Computed values

compound	symmetry	system	method	remark	result	lab value
AlGaNP	P3m1	Pb_Ga defect, dopant: Pb, 11.1%	PBEsol	-	lattice constant a 3.536 Å; lattice constant c 5.872 Å; mean distance from the doped site to its 4 nearest neighbours 2.565 Å; change in volume per atom 2.985 %	-
willemite-II Si₃N₄	-	-	HSEsol	-	calculated widest gap near the Fermi level 5.401 eV; calculated gap between filled and empty levels 5.401 eV	Si3N4 (amorphous): band gap 5.0 eV (298 K)
CsHF₂	I4/mcm	-	LDA	-	volume 16.5 Å³ per atom	-
HfZrS2Se2	P2/m	sheet, 2 layers	GLLB-SC	-	calculated band gap 1.27 eV	-
VWTa₂P₄	P3m1	-	LDA	-	density of states within about 0.4 eV of the Fermi level 0.305 states/eV per atom	-
GaLiAu	F-43m	(110) slab, 14.9 Å thick	PBE+D3(BJ)	-	work function 3.34 eV	-
ZnHgSe₂	R3m	(11-20) slab, 8.5 Å thick	PBE+D3(BJ)	-	electron affinity 4.56 eV	-
Ga3Al2AsSb4	Imm2	-	PBEsol	-	shear modulus (Hill average) 31.79 GPa; Young's modulus (Hill average) 80.04 GPa; Poisson's ratio (Hill average) 0.259; Vickers hardness (empirical estimate) 4.800 GPa; longitudinal speed of sound in a polycrystal 4.431 km/s	-
GeSi₃O₈	C2/m	N_O defect (site 1 of 3), 1-in-24 replacement	PBE0	-	calculated gap between filled and empty levels 3.657 eV; net spin moment of the cell 1 μB; largest spin moment on one atom 0.603 μB	-
L10 FeNi	P4/mmm	(110) slab, 10.7 Å thick	PBE	doubtful	spin polarisation near the Fermi level -72.31 %	-
BaSrH3NO6	P-6	-	PBE	-	density 3.674 g/cm³; mean distance to the nearest neighbour 1.368 Å; lattice constant a 6.895 Å; lattice constant c 3.711 Å; mean distance from Ba to its 15 nearest neighbours 2.970 Å; mean distance from Sr to its 15 nearest neighbours 2.816 Å	-
Ga5Al3As8	P3m1	neutral Ga-on-Al antisite (site 3 of 3), 48-atom cell, from the pure elements	r2SCAN	doubtful: it includes the strain energy of another functional's geometry	formation energy 0.38 eV	-
Ti3TaAl8	Imm2	-	PBEsol	-	density of states within about 0.4 eV of the Fermi level 0.467 states/eV per atom	-
α′-InAg₃	Pm-3m	(111) slab, 9.8 Å thick	r2SCAN+SOC	-	work function 4.39 eV	-
Sn₂CuAu	P-3m1	(11-20) slab, 8.5 Å thick	LDA	-	work function 4.76 eV	-
orthorhombic PdSe₂	-	(100) slab, 15.8 Å thick	r2SCAN	-	density of states within about 0.2 eV of the Fermi level 0.546 states/eV per atom	-
ZrHfN₂Cl₂	R3m	2D slab, 3-layer stack	optB88-vdW	-	calculated band gap 1.95 eV	-
AlIn₂P₂Sb	I4mm	-	PBE	-	lattice constant a 3.708 Å; lattice constant c 20.67 Å; density 5.147 g/cm³; mean distance to the nearest neighbour 2.623 Å; shortest distance between two atoms 2.538 Å	-
Ta₂O₅	Cmmm	(010) slab, 19.5 Å thick	WC	-	electron affinity 4.65 eV	Ta2O5 (phase not stated): electron affinity 3.3 eV
vacancy-ordered double perovskite SnRb₂Br₆	Fm-3m	(111) slab, 6.4 Å thick	PBE	-	calculated band gap 1.74 eV	-
TiSnS₄	P-3m1	In_Ti defect, 1-in-4 replacement	r2SCAN+rVV10	doubtful	net spin moment of the cell 0.001 μB; largest spin moment on one atom 0.000 μB	-
In	R-3m	-	PBEsol	-	density of states within about 0.4 eV of the Fermi level 0.422 states/eV per atom	-
AlInCu₂O₄	P-3m1	(11-20) slab, 6.1 Å thick	PBE+D3	-	ionization potential 4.63 eV	-
molybdomenite (PbSeO₃)	-	-	HSE06@PBE	-	calculated band gap 3.93 eV	band gap 3.17 eV